Relaxed structures from a DFT study of these cases, among others:
- the reaction OH(surface) + HCl(g) → Cl(surface) + H2O(g) on α-quartz SiO2(10-10) with 7.6 vicinal silanols per nm², after replacing 0.8 OH per nm² by Cl
- the reaction OH(surface) + 1/2 Cl2(g) → Cl(surface) + 1/2 O2(g) + 1/2 H2(g) on α-quartz SiO2(10-10) with 7.6 vicinal silanols per nm², after replacing 0.8 OH per nm² by Cl
- the reaction OH(surface) + HCl(g) → Cl(surface) + H2O(g) on α-quartz SiO2(10-10) with 7.6 vicinal silanols per nm², after replacing 2.3 OH per nm² by Cl
- the reaction OH(surface) + 1/2 Cl2(g) → Cl(surface) + 1/2 O2(g) + 1/2 H2(g) on α-quartz SiO2(10-10) with 7.6 vicinal silanols per nm², after replacing 2.3 OH per nm² by Cl
- the reaction OH(surface) + HCl(g) → Cl(surface) + H2O(g) on α-quartz SiO2(10-10) with 7.6 vicinal silanols per nm², after replacing 5.3 OH per nm² by Cl
- the reaction OH(surface) + 1/2 Cl2(g) → Cl(surface) + 1/2 O2(g) + 1/2 H2(g) on α-quartz SiO2(10-10) with 7.6 vicinal silanols per nm², after replacing 5.3 OH per nm² by Cl
- the removal of one surface atom as SiCl4(g) on α-quartz SiO2(10-10) with 7.6 vicinal silanols per nm², after replacing 5.3 OH per nm² by Cl
- the reaction OH(surface) + HCl(g) → Cl(surface) + H2O(g) on α-quartz SiO2(10-10) with 7.6 vicinal silanols per nm², after replacing 7.6 OH per nm² by Cl

They can include metastable forms and reference structures, such as a clean host or a free molecule. Learned potentials proposed many of the starting structures, and made any amorphous part.

The surface at one coverage (ClH19O69Si30), relaxed in r2SCAN+rVV10 with the first 50 atoms held:
119
Lattice="11.1211 0 0 0.9374 11.7659 0 0 0 29" pbc="T T F"
O 2.27 1.44 2
O 9.13 3.794 2
O 4.869 6.147 2
O 11.729 8.5 2
O 7.468 10.853 2
H 9.507 0.821 2.15
H 1.326 1.627 2.058
H 5.245 3.174 2.15
H 8.186 3.98 2.058
H 0.985 5.527 2.15
H 3.925 6.333 2.058
H 7.845 7.88 2.15
H 10.785 8.686 2.058
H 3.584 10.234 2.15
H 6.524 11.04 2.058
O 10.154 1.363 2.607
O 5.893 3.716 2.607
O 1.633 6.069 2.607
O 8.493 8.422 2.607
O 4.232 10.776 2.607
Si 2.844 0.477 3.166
Si 9.704 2.83 3.166
Si 5.443 5.183 3.166
Si 1.182 7.536 3.166
Si 8.042 9.889 3.166
O 4.239 1.069 3.729
O 11.099 3.422 3.729
O 6.838 5.776 3.729
O 2.577 8.129 3.729
O 9.437 10.482 3.729
O 1.736 0.404 4.335
O 8.596 2.757 4.335
O 4.335 5.111 4.335
O 11.195 7.464 4.335
O 6.935 9.817 4.335
O 6.589 1.14 4.897
O 2.328 3.493 4.897
O 9.188 5.846 4.897
O 4.928 8.199 4.897
O 11.788 10.553 4.897
Si 5.005 1.33 5.123
Si 0.744 3.684 5.123
Si 7.604 6.037 5.123
Si 3.343 8.39 5.123
Si 10.203 10.743 5.123
Si 8.002 1.723 5.425
Si 3.741 4.076 5.425
Si 10.601 6.429 5.425
Si 6.34 8.782 5.425
Si 2.079 11.135 5.425
O 9.008 0.484 5.65
O 4.743 2.835 5.655
O 0.482 5.189 5.656
O 7.344 7.542 5.654
O 3.084 9.895 5.651
O 4.458 0.277 6.213
O 11.315 2.635 6.222
O 7.049 4.984 6.207
O 2.777 7.338 6.209
O 9.656 9.705 6.239
O 0.947 0.152 6.817
O 7.781 2.499 6.818
O 3.539 4.859 6.817
O 10.382 7.219 6.819
O 6.16 9.567 6.82
Si 0.646 1.629 7.399
Si 7.494 3.984 7.385
Si 3.238 6.341 7.389
Si 10.127 8.703 7.415
Si 5.88 11.054 7.388
O 4.594 6.922 8.047
O 7.249 11.625 8.04
O 2.003 2.192 8.078
O 8.863 4.52 8.057
O 11.497 9.253 8.066
O 10.54 1.518 8.445
O 6.255 3.932 8.422
O 2.026 6.233 8.452
O 8.934 8.622 8.525
O 4.676 10.974 8.456
O 6.947 6.964 9.216
O 4.342 2.279 9.326
O 11.205 4.594 9.29
O 2.719 9.365 9.276
Si 5.356 7.226 9.44
O 9.531 11.693 9.375
Si 7.006 0.223 9.456
Si 2.743 2.506 9.484
Si 9.61 4.821 9.459
Si 1.121 9.57 9.474
Si 5.776 2.958 9.618
Si 1.516 5.255 9.634
Si 8.386 7.572 9.618
Si 4.157 9.993 9.629
Si 10.054 0.559 9.656
O 6.874 1.797 9.781
O 9.44 6.387 9.818
O 5.209 8.788 9.829
O 2.577 4.069 9.86
O 0.924 11.131 9.852
O 4.713 6.368 10.649
O 2.074 1.644 10.679
O 8.941 3.975 10.662
O 11.628 8.704 10.676
O 7.164 11.223 10.657
H 2.355 0.718 10.817
H 9.241 3.058 10.825
H 5.002 5.446 10.798
H 0.74 7.767 10.805
H 7.451 10.331 10.904
O 10.003 1.47 11.017
O 5.71 3.838 10.998
O 1.405 6.132 11.011
O 4.071 10.882 11.002
H 4.952 11.143 11.309
H 10.889 1.663 11.355
H 6.592 4.011 11.357
H 2.266 6.317 11.407
Cl 8.238 8.459 11.462

The surface at one coverage (ClH19O69Si30), relaxed in r2SCAN+rVV10 with the first 50 atoms held:
119
Lattice="11.1211 0 0 0.9374 11.7659 0 0 0 29" pbc="T T F"
O 2.27 1.44 2
O 9.13 3.794 2
O 4.869 6.147 2
O 11.729 8.5 2
O 7.468 10.853 2
H 9.507 0.821 2.15
H 1.326 1.627 2.058
H 5.245 3.174 2.15
H 8.186 3.98 2.058
H 0.985 5.527 2.15
H 3.925 6.333 2.058
H 7.845 7.88 2.15
H 10.785 8.686 2.058
H 3.584 10.234 2.15
H 6.524 11.04 2.058
O 10.154 1.363 2.607
O 5.893 3.716 2.607
O 1.633 6.069 2.607
O 8.493 8.422 2.607
O 4.232 10.776 2.607
Si 2.844 0.477 3.166
Si 9.704 2.83 3.166
Si 5.443 5.183 3.166
Si 1.182 7.536 3.166
Si 8.042 9.889 3.166
O 4.239 1.069 3.729
O 11.099 3.422 3.729
O 6.838 5.776 3.729
O 2.577 8.129 3.729
O 9.437 10.482 3.729
O 1.736 0.404 4.335
O 8.596 2.757 4.335
O 4.335 5.111 4.335
O 11.195 7.464 4.335
O 6.935 9.817 4.335
O 6.589 1.14 4.897
O 2.328 3.493 4.897
O 9.188 5.846 4.897
O 4.928 8.199 4.897
O 11.788 10.553 4.897
Si 5.005 1.33 5.123
Si 0.744 3.684 5.123
Si 7.604 6.037 5.123
Si 3.343 8.39 5.123
Si 10.203 10.743 5.123
Si 8.002 1.723 5.425
Si 3.741 4.076 5.425
Si 10.601 6.429 5.425
Si 6.34 8.782 5.425
Si 2.079 11.135 5.425
O 9.008 0.484 5.649
O 0.484 5.189 5.649
O 4.747 2.837 5.657
O 7.343 7.542 5.654
O 3.082 9.895 5.656
O 4.417 0.281 6.202
O 7.062 4.989 6.225
O 2.794 7.339 6.208
O 9.656 9.697 6.221
O 0.22 2.649 6.254
O 0.93 0.154 6.82
O 7.813 2.506 6.819
O 3.511 4.851 6.819
O 10.403 7.216 6.816
O 6.12 9.566 6.815
Si 0.618 1.618 7.433
Si 7.509 3.982 7.403
Si 3.2 6.331 7.393
Si 10.075 8.686 7.405
Si 5.772 11.037 7.388
O 8.858 4.539 8.107
O 4.547 6.851 8.123
O 11.402 9.241 8.149
O 7.093 11.631 8.099
O 1.975 2.134 8.171
O 6.275 3.872 8.436
O 1.922 6.292 8.378
O 8.808 8.566 8.399
O 4.529 10.911 8.413
O 10.514 1.524 8.476
O 9.484 11.631 9.198
Si 6.984 0.159 9.45
O 4.342 2.297 9.358
O 11.199 4.635 9.384
O 6.919 6.949 9.358
O 2.621 9.354 9.42
Si 2.775 2.633 9.468
Si 9.607 4.893 9.496
Si 5.332 7.204 9.489
Si 1.028 9.596 9.538
Si 1.508 5.36 9.636
Si 9.941 0.577 9.671
Si 5.806 2.944 9.678
O 2.64 4.208 9.724
Si 8.359 7.647 9.656
Si 4.097 9.977 9.666
O 9.427 6.454 9.85
O 5.144 8.766 9.821
O 6.823 1.71 9.865
O 11.933 11.142 9.922
O 9.025 3.966 10.707
O 4.791 6.273 10.719
O 11.607 8.622 10.736
O 7.391 10.962 10.662
O 9.762 1.375 11.045
H 9.501 2.313 11.014
O 5.907 3.807 11.038
H 8.101 4.067 10.982
H 5.485 4.691 11.036
O 1.658 6.197 11.008
H 3.857 6.328 10.975
H 1.213 7.07 11.045
O 8.469 8.515 11.012
H 10.676 8.68 11.005
H 8.062 9.406 11.001
H 6.471 11.035 10.957
Cl 1.954 1.771 11.143
O 4.306 10.793 11.051
H 3.817 11.617 11.188

The surface at one coverage (Cl3H17O67Si30), relaxed in r2SCAN+rVV10 with the first 50 atoms held:
117
Lattice="11.1211 0 0 0.9374 11.7659 0 0 0 29" pbc="T T F"
O 2.27 1.44 2
O 9.13 3.794 2
O 4.869 6.147 2
O 11.729 8.5 2
O 7.468 10.853 2
H 9.507 0.821 2.15
H 1.326 1.627 2.058
H 5.245 3.174 2.15
H 8.186 3.98 2.058
H 0.985 5.527 2.15
H 3.925 6.333 2.058
H 7.845 7.88 2.15
H 10.785 8.686 2.058
H 3.584 10.234 2.15
H 6.524 11.04 2.058
O 10.154 1.363 2.607
O 5.893 3.716 2.607
O 1.633 6.069 2.607
O 8.493 8.422 2.607
O 4.232 10.776 2.607
Si 2.844 0.477 3.166
Si 9.704 2.83 3.166
Si 5.443 5.183 3.166
Si 1.182 7.536 3.166
Si 8.042 9.889 3.166
O 4.239 1.069 3.729
O 11.099 3.422 3.729
O 6.838 5.776 3.729
O 2.577 8.129 3.729
O 9.437 10.482 3.729
O 1.736 0.404 4.335
O 8.596 2.757 4.335
O 4.335 5.111 4.335
O 11.195 7.464 4.335
O 6.935 9.817 4.335
O 6.589 1.14 4.897
O 2.328 3.493 4.897
O 9.188 5.846 4.897
O 4.928 8.199 4.897
O 11.788 10.553 4.897
Si 5.005 1.33 5.123
Si 0.744 3.684 5.123
Si 7.604 6.037 5.123
Si 3.343 8.39 5.123
Si 10.203 10.743 5.123
Si 8.002 1.723 5.425
Si 3.741 4.076 5.425
Si 10.601 6.429 5.425
Si 6.34 8.782 5.425
Si 2.079 11.135 5.425
O 4.748 2.838 5.647
O 0.486 5.191 5.647
O 9.006 0.483 5.653
O 7.345 7.544 5.651
O 3.082 9.895 5.656
O 4.456 0.288 6.23
O 11.323 2.641 6.237
O 7.077 4.997 6.246
O 2.806 7.335 6.212
O 9.656 9.69 6.213
O 0.934 0.159 6.818
O 7.802 2.514 6.818
O 3.537 4.852 6.818
O 10.378 7.201 6.816
O 6.098 9.563 6.816
Si 0.724 1.654 7.402
Si 7.598 4.006 7.41
Si 3.311 6.349 7.38
Si 10.139 8.694 7.382
Si 5.891 11.057 7.396
O 2.134 2.197 7.971
O 9.007 4.538 7.996
O 4.726 6.865 7.971
O 11.548 9.207 7.982
O 7.31 11.562 7.971
O 2.133 6.325 8.482
O 8.951 8.649 8.479
O 4.737 11.029 8.546
O 10.716 1.59 8.573
O 6.457 3.943 8.571
O 4.493 2.239 9.131
O 2.817 9.251 9.115
O 9.702 11.617 9.075
O 11.35 4.616 9.23
O 7.061 6.91 9.235
Si 7.175 0.074 9.349
Si 2.909 2.534 9.354
Si 9.759 4.878 9.396
Si 5.473 7.189 9.369
Si 1.225 9.484 9.359
Si 10.171 0.455 9.582
Si 5.924 2.816 9.596
Si 1.658 5.263 9.605
Si 8.479 7.591 9.611
Si 4.22 9.9 9.577
O 7.001 1.642 9.722
O 2.771 4.108 9.7
O 9.601 6.452 9.737
O 5.34 8.766 9.692
O 1.071 11.052 9.731
O 2.253 1.765 10.602
O 9.079 4.092 10.621
O 4.743 6.416 10.59
O 11.734 8.64 10.588
O 7.535 11 10.583
H 0.876 7.713 10.743
H 7.749 10.062 10.74
H 2.476 0.853 10.826
H 9.322 3.186 10.849
H 5.043 5.53 10.844
O 1.537 6.071 11.024
O 8.325 8.398 11.024
H 2.398 6.265 11.418
Cl 9.938 1.228 11.462
Cl 5.736 3.614 11.476
H 9.155 8.519 11.501
Cl 4.01 10.675 11.459

The surface at one coverage (Cl7H13O63Si30), relaxed in r2SCAN+rVV10 with the first 50 atoms held:
113
Lattice="11.1211 0 0 0.9374 11.7659 0 0 0 29" pbc="T T F"
O 2.27 1.44 2
O 9.13 3.794 2
O 4.869 6.147 2
O 11.729 8.5 2
O 7.468 10.853 2
H 9.507 0.821 2.15
H 1.326 1.627 2.058
H 5.245 3.174 2.15
H 8.186 3.98 2.058
H 0.985 5.527 2.15
H 3.925 6.333 2.058
H 7.845 7.88 2.15
H 10.785 8.686 2.058
H 3.584 10.234 2.15
H 6.524 11.04 2.058
O 10.154 1.363 2.607
O 5.893 3.716 2.607
O 1.633 6.069 2.607
O 8.493 8.422 2.607
O 4.232 10.776 2.607
Si 2.844 0.477 3.166
Si 9.704 2.83 3.166
Si 5.443 5.183 3.166
Si 1.182 7.536 3.166
Si 8.042 9.889 3.166
O 4.239 1.069 3.729
O 11.099 3.422 3.729
O 6.838 5.776 3.729
O 2.577 8.129 3.729
O 9.437 10.482 3.729
O 1.736 0.404 4.335
O 8.596 2.757 4.335
O 4.335 5.111 4.335
O 11.195 7.464 4.335
O 6.935 9.817 4.335
O 6.589 1.14 4.897
O 2.328 3.493 4.897
O 9.188 5.846 4.897
O 4.928 8.199 4.897
O 11.788 10.553 4.897
Si 5.005 1.33 5.123
Si 0.744 3.684 5.123
Si 7.604 6.037 5.123
Si 3.343 8.39 5.123
Si 10.203 10.743 5.123
Si 8.002 1.723 5.425
Si 3.741 4.076 5.425
Si 10.601 6.429 5.425
Si 6.34 8.782 5.425
Si 2.079 11.135 5.425
O 9.008 0.485 5.646
O 0.484 5.191 5.648
O 7.347 7.545 5.648
O 4.746 2.839 5.653
O 3.085 9.899 5.651
O 4.473 0.294 6.245
O 0.23 2.645 6.247
O 7.088 4.991 6.242
O 2.798 7.354 6.234
O 9.695 9.705 6.256
O 0.899 0.151 6.813
O 7.788 2.502 6.816
O 3.483 4.863 6.803
O 10.382 7.211 6.816
O 6.111 9.57 6.808
Si 0.741 1.647 7.401
Si 7.64 4.005 7.394
Si 3.332 6.363 7.39
Si 10.209 8.703 7.409
Si 5.946 11.065 7.4
O 9.095 4.48 7.907
O 4.8 6.821 7.877
O 7.404 11.547 7.906
O 2.197 2.081 7.958
O 11.656 9.164 7.973
O 10.735 1.665 8.578
O 6.534 3.975 8.588
O 2.235 6.388 8.593
O 9.091 8.673 8.591
O 4.86 11.048 8.61
O 4.625 2.172 9.038
O 0.374 4.545 9.045
O 7.198 6.836 8.985
O 9.8 11.573 9.012
O 2.956 9.265 9.057
Si 3.057 2.514 9.247
Si 5.617 7.137 9.237
Si 7.276 0.077 9.274
Si 9.905 4.791 9.28
Si 1.388 9.57 9.277
Si 10.239 0.463 9.537
O 2.961 4.101 9.469
Si 8.574 7.469 9.542
O 5.507 8.719 9.536
O 1.244 11.153 9.55
O 7.147 1.653 9.625
Si 6.028 2.792 9.563
Si 1.77 5.183 9.571
O 9.724 6.363 9.619
Si 4.377 9.853 9.594
O 9.27 4.009 10.528
O 4.984 6.396 10.511
O 7.6 11.076 10.539
H 7.771 10.149 10.744
H 9.525 3.115 10.785
H 5.195 5.488 10.756
Cl 2.309 1.667 10.92
Cl 11.758 8.678 10.925
Cl 8.248 8.158 11.438
Cl 9.959 1.105 11.454
Cl 5.77 3.51 11.454
Cl 1.602 5.659 11.522
Cl 4.19 10.392 11.528

The surface at one coverage (Cl10H10O60Si30), relaxed in r2SCAN+rVV10 with the first 50 atoms held:
110
Lattice="11.1211 0 0 0.9374 11.7659 0 0 0 29" pbc="T T F"
O 2.27 1.44 2
O 9.13 3.794 2
O 4.869 6.147 2
O 11.729 8.5 2
O 7.468 10.853 2
H 9.507 0.821 2.15
H 1.326 1.627 2.058
H 5.245 3.174 2.15
H 8.186 3.98 2.058
H 0.985 5.527 2.15
H 3.925 6.333 2.058
H 7.845 7.88 2.15
H 10.785 8.686 2.058
H 3.584 10.234 2.15
H 6.524 11.04 2.058
O 10.154 1.363 2.607
O 5.893 3.716 2.607
O 1.633 6.069 2.607
O 8.493 8.422 2.607
O 4.232 10.776 2.607
Si 2.844 0.477 3.166
Si 9.704 2.83 3.166
Si 5.443 5.183 3.166
Si 1.182 7.536 3.166
Si 8.042 9.889 3.166
O 4.239 1.069 3.729
O 11.099 3.422 3.729
O 6.838 5.776 3.729
O 2.577 8.129 3.729
O 9.437 10.482 3.729
O 1.736 0.404 4.335
O 8.596 2.757 4.335
O 4.335 5.111 4.335
O 11.195 7.464 4.335
O 6.935 9.817 4.335
O 6.589 1.14 4.897
O 2.328 3.493 4.897
O 9.188 5.846 4.897
O 4.928 8.199 4.897
O 11.788 10.553 4.897
Si 5.005 1.33 5.123
Si 0.744 3.684 5.123
Si 7.604 6.037 5.123
Si 3.343 8.39 5.123
Si 10.203 10.743 5.123
Si 8.002 1.723 5.425
Si 3.741 4.076 5.425
Si 10.601 6.429 5.425
Si 6.34 8.782 5.425
Si 2.079 11.135 5.425
O 9.007 0.486 5.648
O 4.746 2.839 5.649
O 0.485 5.192 5.648
O 7.346 7.546 5.649
O 3.085 9.899 5.649
O 4.493 0.297 6.256
O 0.232 2.65 6.256
O 7.092 5.003 6.256
O 2.831 7.357 6.256
O 9.691 9.71 6.256
O 0.897 0.155 6.805
O 7.757 2.509 6.805
O 3.496 4.862 6.805
O 10.356 7.215 6.805
O 6.095 9.568 6.805
Si 0.755 1.648 7.407
Si 7.615 4.002 7.407
Si 3.354 6.355 7.407
Si 10.214 8.708 7.407
Si 5.954 11.061 7.407
O 2.23 2.073 7.924
O 9.09 4.427 7.924
O 4.829 6.78 7.924
O 11.689 9.133 7.924
O 7.428 11.486 7.924
O 10.787 1.66 8.617
O 6.526 4.013 8.617
O 2.266 6.367 8.617
O 9.126 8.72 8.617
O 4.865 11.073 8.617
O 4.664 2.159 8.979
O 0.403 4.513 8.979
O 7.263 6.866 8.979
O 3.003 9.219 8.979
O 9.863 11.572 8.979
Si 7.357 0.125 9.219
Si 3.096 2.478 9.219
Si 9.957 4.832 9.219
Si 5.695 7.185 9.219
Si 1.435 9.538 9.219
O 7.234 1.707 9.471
O 2.973 4.06 9.472
O 9.833 6.414 9.472
O 5.572 8.767 9.472
O 1.312 11.12 9.472
Si 10.308 0.433 9.562
Si 6.047 2.787 9.562
Si 1.786 5.14 9.562
Si 8.646 7.493 9.562
Si 4.385 9.846 9.562
Cl 2.374 1.591 10.88
Cl 9.233 3.945 10.88
Cl 4.973 6.298 10.88
Cl 0.712 8.652 10.881
Cl 7.572 11.004 10.88
Cl 10.046 0.876 11.511
Cl 5.785 3.229 11.511
Cl 1.524 5.582 11.511
Cl 8.383 7.936 11.51
Cl 4.123 10.29 11.51
